DFT results

1. amorphous mixed oxide of indium, gallium and zinc in the atomic proportions 1:1:2, Ga atom (neighbours O at 1.81, 1.88 and 1.88 Å; H at 1.56 Å; nearest metal Zn at 2.71 Å; 1.56 Å from the defect) at interstitial H (charge -1; as H on metal; nearest metals Ga at 1.6 Å, Zn at 1.9 Å, Zn at 2.3 Å, In at 3.0 Å and Zn at 3.2 Å): LAK on r²SCAN geometries (remark: such values missed their lab check; a learned potential made the glass; usually not the lowest form at this charge; includes a lasting rearrangement of the glass) ⁷¹Ga NMR quadrupolar coupling parameter C_Q -17.2 MHz, quadrupolar asymmetry parameter η_Q 0.73
2. oxygen vacancy with incorporated hydrogen near the interface of amorphous SiO₂ on amorphous InGaZnO₄, model 2, depth in a-SiO₂ = 0.5 Å, relative to interface 2: DFT (r2SCAN) (remark: one site in one model; includes a wider rearrangement of the stack; the passivant doesn't stay bonded at the defect; its depth differs with its charge; not checked against measurements) energy of reaction for passivation, atoms referenced to H₂ molecules, Fermi energy at midgap of a-InGaZnO₄ (negative = exothermic) -1.30 eV
3. substitutional N on the O site in amorphous Ga-Zn-O (Ga:Zn = 1:1), O site with Ga–O = 1.80 Å and Zn–O = 1.85, 1.96 Å before defect formation: hybrid DFT (HSE06) (remark: a learned potential made the glass; not checked against measurements, and a related check on crystals missed; a single hole may be bound too weakly; one site in one model) transition level ε(+/0) measured down from the CBM 1.49 eV, transition level ε(0/−) measured down from the CBM 1.03 eV, transition level ε(+/0) measured from the VBM 1.60 eV, transition level ε(0/−) measured from the VBM 2.06 eV
4. H_O (one H on an O site) in amorphous In-Ga-Zn oxide with In:Ga:Zn = 3:2:1, mean over 3 sites with 2 In + 1 Ga + 1 Zn around the site: hybrid DFT (HSE06) (remark: a learned potential made the glass; not checked against measurements; in r2SCAN it would probably ionise first at some sites) minimum single-hop migration barrier of H among metal sites, q = +1 1.15 eV
5. clean W(110), (cyclopentadienyl)trimethoxohafnium adsorbed on a full inhibitor layer of (dimethylamino)trimethylsilane (bound by SiMe3(NMe2) → SiC5H14N* + ½ H2; 2.0 per nm²), less one molecule per cell,, cell footprint 1.48 nm², gas pressure set to 10 Pa: transition-state theory on r²SCAN+rVV10 (remark: not checked against measurements; with estimated vibrations) log10 of the equilibrium fractional coverage by the intact molecule at 250 °C, ignoring reactions 0.0
6. gas-phase reaction Mo(NEt2)6 → MoH(NEt2)5 + EtN=CHMe: ωB97M(2)//PBE0-D3(BJ) (remark: not checked against measurements; a species has a lower, rearranged form) 298 K reaction enthalpy 125.1 kJ/mol
7. cleavage of the Si–O bond by aqueous F⁻ in the Si(OH)₃-OSi(OH)₃ cluster model of SiO₂, 1 further explicit water, etchant at 1 mol/L, associative path: r²SCAN-D4/SMD//B3LYP-D4 (remark: this method missed its lab check; the change with temperature is unreliable; with so few waters the separated reactants lie too high, so the etchant seems too reactive) common logarithm of the transition-state theory (TST) rate per bond per second in 1 molar etchant at 80 °C 5.4
8. splitting of surface-bound SiIN(C(CH₃)(NCH(CH₃)₂))(CH(CH₃)₂) into surface-bound SiI and N,N'-diisopropylacetamidinate fragments on the Si-terminated (111) face of CoSi₂, iPr-amd: N,N'-diisopropylacetamidinate: RPBE//rev-vdW-DF2 E_a from the adsorbed reactant 1.41 eV
9. gaseous Co(CH2CHCH2)(CO)3: PBE0-D3(BJ) d_min(Co-C), centre to ligand 1.755 Å, longest Co–C distance, centre to ligand 2.07 Å, central-atom Co partial charge, IAO scheme 0.68 e, Bader charge on the central Co 0.58 e
10. beta-trisilicon tetranitride, interstitial Si (Siᵢ), charge -3, spin 1/2, about C3h symmetry, nucleus: Si with 3 Si at 2.34 Å, part of the defect and with the most spin: DD-PBE0 on HSE06 geometries spin density integrated over the atom's Voronoi cell 0.659 electrons
11. wurtzite GaN alloyed with La at 33.3% of the cation sites, (0001) layer biaxially strained by -2%, one Ga₃₂La₁₆N₄₈ quasirandom cell, no configurational averaging: r²SCAN+rVV10 V/N_cation 27.53 Å3, c/a ratio 1.672, average internal parameter u 0.3719, mean biaxial stress (tension positive) -3.9 GPa
12. amorphous SiOₓ with x = 1.75: DD-PBE0 on r²SCAN+rVV10 cells (remark: the glass is a bond-switching model) theoretical band gap including tail states 8.06 eV
13. amorphous MoO3 with 4.1 OH per nm² (a model of molybdenum's native oxide), reaction O-H* + Ru(tmm)(CO)3 → O-Ru(CO)3(tmm·H)* (Ru(tmm)(CO)3 = tricarbonyl(trimethylenemethane)ruthenium) at a full inhibitor layer of (dimethylamino)trimethylsilane (bound by SiMe3(NMe2) + H* → SiC3H9* + C2H7N; 2.7 per nm²), 1.46 nm² cell: r²SCAN+rVV10 (remark: a surface atom is drawn up, over an unknown barrier; an unconfirmed saddle; one patch of a glass that a learned potential made) q_Bader of the reacting H atom at the transition state 0.59 e, q_Bader of the reacting Ru atom at the transition state 0.96 e, q_Bader of the reacting C atom at the transition state -0.13 e
14. gaseous Hf(NMe2)2(OMe)⁻, singlet, anion of: bis(dimethylamido)(methoxo)hafnium: ωB97X-D3(BJ) vibrational zero-point energy 5.504 eV
15. gaseous OH, name: hydroxyl radical: binary-encounter-Bethe (BEB) theory on Hartree-Fock orbitals with an ωB97M-V threshold maximum of the total ionization cross section σ_ion(E) for electron collisions 1.82 Å²
16. SiO₂(101) (α-cristobalite, single SiOH: 4.9 nm⁻²), Cl atom (in C2H6ClSi; bonded to Si; accepting 2 H bonds from O) of the adsorbed product of the step O-H* + SiMe3Cl → O-SiMe2Cl* + CH4, coverage 0.61 × 10¹⁴ cm⁻²: r²SCAN+rVV10 (remark: the product may have lower forms) chlorine–silicon bond length 2.11 Å, d_min(H···A) for H-bonds accepted from O 2.42 Å, vertical distance above the highest heavy atom of the adsorbate-free surface 2.0 Å